compound & symmetry & system & theory & ionization potential (IP) [eV] & observed \\
\hline
HLaO & F$\bar{4}$3m, cubic & (110)-oriented surface, 7.9 Å thick layer & DFT (LDA) & 4.66 & - \\
CaF2 & Fm-3m & (311) surface, 8.2 Å film & DFT (LDA) & 7.36 & CaF2 (Fm-3m): ionisation energy = 11.96 eV (printed as work function, counted from valence band top) \\
CrH$_{6}$Rb$_{3}$ & Fm$\bar{3}$m, cubic & (110)-oriented surface, 12.3 Å thick layer & r2SCAN+rVV10 & 3.67 & - \\
AsAuO$_{4}$ & I$\bar{4}$, tetragonal & (100)-oriented surface, 9.0 Å thick layer & DFT (PBEsol) & 7.86 & - \\